{"formula": "ZrNbSi₂", "sg": "Pm", "xc": "GGA-PBE", "remark": "doubtful: it includes the strain energy of another functional's geometry", "formation energy [eV/atom]": -0.74}
{"formula": "Si₅C₇", "sg": "Amm2", "xc": "LDA", "remark": "doubtful: it includes the strain energy of another functional's geometry", "formation energy [eV/atom]": 0.87}
{"formula": "LiEr₄Fe", "sg": "F-43m", "xc": "GGA-PBE", "formation energy [eV/atom]": 0.01}
{"formula": "BaCaHf2O6", "sg": "P4/mmm", "xc": "r²SCAN", "formation energy [eV/atom]": -3.57}
{"formula": "GeMo₂SnTe₆", "sg": "R3", "xc": "PBE+D2", "remark": "doubtful: it includes the strain energy of another functional's geometry", "formation energy [eV/atom]": 0.03}
{"formula": "SrCaIrO₄", "sg": "I4mm", "xc": "GGA-PBE", "formation energy [eV/atom]": -1.92}
{"formula": "SrSnO3", "sg": "Imma", "xc": "GGA-PBE", "formation energy [eV/atom]": -2.22}
{"formula": "In₂GaSe₃", "sg": "P-3m1", "xc": "revPBE", "formation energy [eV/atom]": -0.37}
{"formula": "B3N2Sb", "sg": "P31m", "xc": "rev-vdW-DF2", "formation energy [eV/atom]": -0.25}
{"formula": "GaSc₄N₅", "sg": "R-3m", "xc": "GGA-PBEsol", "formation energy [eV/atom]": -1.70}
{"formula": "SRO", "sg": "Imma", "xc": "GGA-PBEsol", "formation energy [eV/atom]": -1.89}
{"formula": "InBPAs", "sg": "R3m", "xc": "LDA", "formation energy [eV/atom]": 0.13}
{"formula": "GaAl₂F₉", "sg": "P-3m1", "xc": "PET-MAD-S 1.6 (machine-learned potential)", "formation energy [eV/atom]": -3.54}
{"formula": "zircon-type BTaO₄", "xc": "r²SCAN", "formation energy [eV/atom]": -2.93}
{"formula": "Al₂B₂N₃As", "sg": "P-6m2", "xc": "LDA", "formation energy [eV/atom]": -0.32}
{"formula": "beta-SnF2", "sg": "P212121", "xc": "GGA-PBEsol", "formation energy [eV/atom]": -2.28, "experimental value": "SnF2 (C2/c): formation enthalpy = -648.5 kJ/mol (298.15 K)"}
{"formula": "Cs₂Pb₂ClBr₅", "sg": "Fmm2", "xc": "SevenNet-l3i5 (machine-learned potential)", "formation energy [eV/atom]": -1.44}
{"formula": "A15 Cr₃Pt", "sg": "Pm-3n", "case": "relaxed from P42/mmc", "xc": "vdW-DF-C09", "remark": "doubtful: it includes the strain energy of another functional's geometry", "formation energy [eV/atom]": 0.00}
{"formula": "MgAl₂S₂Se₂", "sg": "I4₁md", "xc": "SCAN", "remark": "doubtful: it includes the strain energy of another functional's geometry", "formation energy [eV/atom]": -1.24}
{"formula": "SrGaAl₂As", "sg": "P3m1", "xc": "AM05", "formation energy [eV/atom]": -0.36}
{"formula": "Mg₂CdSnSe₄", "sg": "Pmm2", "xc": "MACE-MPA-0 (machine-learned potential)", "remark": "doubtful: it includes the strain energy of another functional's geometry", "formation energy [eV/atom]": -0.53}
{"formula": "La₂RuAlO₆", "sg": "Fm-3m", "xc": "GGA-PBE", "remark": "doubtful: it includes the strain energy of another functional's geometry", "formation energy [eV/atom]": -2.65}
{"formula": "Al₄P₃N", "sg": "P-43m", "xc": "GGA-PBE", "formation energy [eV/atom]": -0.65}
{"formula": "WMo₇N₈", "sg": "P3m1", "xc": "GGA-PBE", "formation energy [eV/atom]": -0.41}